Computed values

formula & symmetry & functional & density of states within about 0.4 eV of the Fermi level [states/eV per atom] \\
\hline
Ti4Ta3NbC8 & C2/m & HSEsol & 0.239 \\